Relaxed structures from a DFT study of Cl on C's site next to Ti on Si's site in SiC (P63mc); 4H polytype, on the C site with 4 Si at 1.89 Å and the Si site with 4 C at 1.88 to 1.89 Å

They can include metastable forms, forms that only their symmetry keeps from distorting, and reference structures, such as a clean host or a free molecule. Many lattices were held, and may come from another functional. Learned potentials proposed many of the starting structures, and made any amorphous part.

A supercell with the defect (79 C, 1 Cl, 79 Si and 1 Ti atoms, charge +3), relaxed in r2SCAN:
160
Lattice="-6.1558 10.6622 0 7.6948 -2.6655 -10.0772 -12.3116 -5.3311 0" pbc="T T T"
Si -3.075 -0.004 -10.075
Cl -10.773 2.665 -8.371
C -6.173 -5.31 -8.197
C -3.056 -5.306 -8.197
C -7.701 -2.668 -8.195
C -4.618 -2.662 -8.193
C 1.521 -2.659 -8.186
C 4.585 -2.661 -8.2
C -1.531 -2.647 -8.186
C -9.224 -0.023 -8.197
C -6.151 -0.001 -8.192
C -3.074 -0.003 -8.183
C 0.003 0.005 -8.183
C 3.077 -0.003 -8.183
C -1.537 2.646 -8.187
C -7.661 2.672 -8.196
C -4.599 2.667 -8.193
C 1.538 2.668 -8.183
C -6.158 5.331 -8.189
C -3.083 5.328 -8.193
C -0.012 5.302 -8.2
Si -0.008 -3.553 -7.555
Si -6.17 -3.514 -7.552
Si -3.061 -3.504 -7.556
Si -7.666 -0.919 -7.552
Si -4.611 -0.887 -7.558
Si -6.102 1.77 -7.552
Si -3.075 1.768 -7.554
Si 3.074 1.775 -7.556
Si -4.621 4.44 -7.556
Si -1.572 4.401 -7.559
Si -3.131 7.099 -7.558
Si -4.614 -5.89 -7.463
Si -1.53 -0.875 -7.547
Si 1.529 -0.883 -7.549
Si 4.602 -0.882 -7.544
Si -8.945 1.616 -7.461
Si 0.002 1.769 -7.548
Si 1.538 4.428 -7.544
Si -7.677 4.453 -7.539
Si -0.289 6.942 -7.465
C -7.691 -6.222 -5.663
C -9.232 -3.552 -5.664
C -6.159 -3.552 -5.663
C -3.082 -3.551 -5.668
C -10.773 -0.883 -5.663
C -7.695 -0.89 -5.663
C -4.623 -0.892 -5.669
C -12.324 1.77 -5.665
C -9.22 1.773 -5.662
C -6.151 1.777 -5.662
C -3.08 1.775 -5.663
C -7.693 4.444 -5.657
C -4.618 4.442 -5.663
C -1.542 4.443 -5.671
C -10.771 4.457 -5.664
C -6.159 7.107 -5.663
C -3.079 7.107 -5.67
C -1.535 -0.883 -5.636
C 1.533 -0.885 -5.638
C 0.001 1.773 -5.637
Si -3.092 -0.002 -5.051
Si -10.772 2.665 -5.055
Si -1.547 2.67 -5.051
Si -4.617 7.989 -5.051
Si -9.228 -5.328 -5.049
Si -6.174 -5.317 -5.02
Si -10.766 -2.661 -5.049
Si -7.696 -2.665 -5.031
Si -4.62 -2.661 -5.035
Si -1.543 -2.671 -5.049
Si -9.231 -0.021 -5.019
Si -6.154 -0.001 -5.034
Si -0.001 0.001 -5.013
Si -7.668 2.68 -5.016
Si -4.612 2.667 -5.033
Si -9.21 5.345 -5.02
Si -6.148 5.333 -5.033
Si -3.083 5.328 -5.039
Si -0.003 5.306 -5.023
Si -1.561 8.007 -5.022
C -9.2 -5.339 -3.168
C -4.621 -2.669 -3.151
C -10.761 -2.633 -3.168
C -6.166 -0.002 -3.151
C -3.113 -0.01 -3.169
C -10.773 2.663 -3.177
C -1.547 2.694 -3.17
C -3.075 5.332 -3.156
C -7.719 7.971 -3.168
C -4.594 7.975 -3.17
C -7.693 -2.664 -3.146
C -12.313 0.002 -3.15
C -9.232 0.01 -3.149
C -13.847 2.663 -3.15
C -7.693 2.667 -3.145
C -4.619 2.666 -3.146
C -12.301 5.329 -3.148
C -9.237 5.322 -3.149
C -6.155 5.329 -3.146
C 0 0 -3.005
Si -10.65 -4.372 -2.559
Si -1.661 0.955 -2.563
Si -6.156 8.746 -2.562
Si -7.669 -4.438 -2.514
Si -12.311 -1.77 -2.524
Si -9.216 -1.757 -2.513
Si -6.155 -1.775 -2.516
Si -3.089 -1.784 -2.527
Si -13.853 0.886 -2.518
Si -10.772 0.89 -2.521
Si -7.693 0.893 -2.514
Si -4.644 0.891 -2.518
Si -15.381 3.55 -2.524
Si -9.234 3.547 -2.52
Si -12.306 3.552 -2.52
Si -6.154 3.554 -2.511
Si -3.091 3.568 -2.518
Si -10.766 6.219 -2.515
Si -7.701 6.195 -2.515
Si -4.609 6.2 -2.518
Ti 0.001 -0.001 -0.825
C -10.61 -4.35 -0.666
C -1.696 0.977 -0.669
C -6.158 8.702 -0.668
C -12.31 -1.773 -0.63
C -6.156 -1.775 -0.622
C -9.215 -1.744 -0.621
C -13.85 0.889 -0.626
C -10.774 0.892 -0.629
C -7.699 0.899 -0.624
C -4.651 0.887 -0.623
C -9.238 3.542 -0.628
C -15.383 3.553 -0.63
C -12.303 3.551 -0.628
C -6.157 3.554 -0.619
C -3.091 3.572 -0.624
C -13.813 6.219 -0.623
C -10.76 6.216 -0.624
C -7.71 6.188 -0.623
C -4.606 6.199 -0.624
C -9.238 8.881 -0.632
Si -7.689 -2.662 -0.002
Si -10.749 -2.618 -0.018
Si -12.31 0.011 -0.009
Si -9.228 0.023 -0.002
Si -6.177 0.001 -0.002
Si -3.131 -0.008 -0.021
Si -13.837 2.662 -0.008
Si -7.695 2.668 0
Si -4.625 2.665 0
Si -1.555 2.707 -0.019
Si -15.335 5.327 -0.018
Si -12.288 5.327 -0.005
Si -9.239 5.309 -0.003
Si -6.157 5.325 0
Si -3.075 5.332 -0.007
Si -10.782 7.99 -0.007
Si -7.727 7.954 -0.021
Si -4.588 7.961 -0.018
